First-principles data

| formula | symmetry | system | functional | remark | result |
|---|---|---|---|---|---|
| diamond cubic Si | Fd-3m | Ga on Si's site next to Se on Si's site, in its lowest form at each charge | DD-r2SCAN | - | isotropic principal value of the elastic dipole (positive if it expands the crystal) (charge +1, Fermi level at the valence band top) 4.8 eV |
| zincblende SiGe | - | tungsten interstitial (W_i), ordered alloy, at the energy minimum of the migration path | GGA-PBEsol | not checked against measurements | isotropic principal value of the elastic dipole (positive if it expands the crystal) (charge 0) 1.9 eV |
| germanium (Ge) | - | substitutional selenium impurity (Se_Ge), most favourable atomic arrangement for each defect charge | r²SCAN | - | isotropic principal value of the elastic dipole (positive if it expands the crystal) (charge +2, Fermi level at the valence band top) 4.7 eV |
| gallium(III) phosphide (GaP) | - | chlorine interstitial (Cl_i), most stable configuration on the diffusion path | HSE | a rival form or path lies close; not checked against measurements | isotropic principal value of the elastic dipole (positive if it expands the crystal) (charge -1, Fermi level at the valence band top) 13.7 eV |
| aluminum arsenide (AlAs) | - | chromium on the aluminum site (Cr_Al), most favourable atomic arrangement for each defect charge | HSE | not checked against measurements | isotropic principal value of the elastic dipole (positive if it expands the crystal) (charge +1, Fermi level at the valence band top) 0.2 eV |